First-principles data

SevenNet-l3i5 (machine-learned potential) predicts that the Ta-Cr compound Ta₇Cr in No. 65 (remark: without LO-TO splitting) has a highest optical phonon frequency at Γ of 211 cm⁻¹.